First-principles data

When WMoCo6 (P-6m2) (at 15 GPa) is calculated with DFT (PBE), the relative change in volume ΔV/V_0 is -4.855 %.